Computed values

r2SCAN with HSE06 band edges run on ordered In0.125Al0.875N (Cm), As-on-Al substitution, alloy with ordered site occupancy, 2a crystallographic site with 4 adjacent nitrogen atoms, 1.91 Å away on average (remark: a charge may not be stable) finished: lowest stable net charge = -2 e
DD-RSH-CAM run on 2H-MoSe2, Si-on-Se substitution (remark: a further charge may be stable; a charge may not be stable) finished: lowest stable net charge = -1 e
HSE run on 3C-SiC (F-43m), interstitial As (remark: a lower state may be missing; a further charge may be stable; this method missed its lab check) finished: lowest stable net charge = 0.00 e
r2SCAN with HSE06 band edges run on CaF2 (Fm-3m), P on F's site finished: lowest stable net charge = -2 e
DD-RSH-CAM run on rhombohedral YOF, W-on-Y substitution (remark: the carriers may be the host's own; a charge may not be stable) finished: lowest stable net charge = -5 e
r2SCAN with HSE06 band edges run on hexagonal La2O3 (P-3m1), F on O's site, on the 1a site with 6 La + 6 O neighbours at a mean 2.94 Å (remark: a further charge may be stable; this method missed its lab check) finished: lowest stable net charge = 0.00 e
HSE run on Al7BN8 (Cm), Ta on B's site, an ordered alloy (remark: a charge may not be stable; the carriers may be the host's own) finished: lowest stable net charge = -2 e
r2SCAN with HSE06 band edges run on monoclinic ZrO2 (P21/c), Ti on Zr's site (remark: a charge may not be stable; a further charge may be stable; this method missed its lab check) finished: lowest stable net charge = -2 e
DD-RSH-CAM run on HfO2 (Pca21), B on Hf's site (remark: a further charge may be stable; this method missed its lab check) finished: lowest stable net charge = -1 e
r2SCAN with HSE06 band edges run on α-quartz SiO2 (P3221), Pt on Si's site (remark: a further charge may be stable) finished: lowest stable net charge = -4 e
r2SCAN+rVV10 with HSE06 band edges run on hexagonal BN, Cr-on-B substitution (remark: a charge may not be stable; this method missed its lab check) finished: lowest stable net charge = -2 e
r2SCAN with HSE06 band edges run on ordered Hf0.5Zr0.5O2 (P21), F in an interstitial position, ordered alloy (remark: a lower state may be missing) finished: lowest stable net charge = -1 e
DD-RSH-CAM run on molybdenite (MoS2) (P63/mmc), W in an interstitial position (remark: a lower state may be missing; a charge may not be stable; this method missed its lab check) finished: lowest stable net charge = -2 e
r2SCAN with HSE06 band edges run on α-Si3N4 (P31c), Re on Si's site, on the 6c site with 4 N neighbours at a mean 1.74 Å (remark: the carriers may be the host's own; a charge may not be stable) finished: lowest stable net charge = -4 e
r2SCAN+rVV10 with HSE06 band edges run on cubic InAs (F-43m), B in an interstitial position (remark: a lower state may be missing; this method missed its lab check) finished: lowest stable net charge = 0.00 e
DD-RSH-CAM run on greenockite (CdS), Fe in an interstitial position (remark: a lower state may be missing; a further charge may be stable; this method missed its lab check) finished: lowest stable net charge = 0.00 e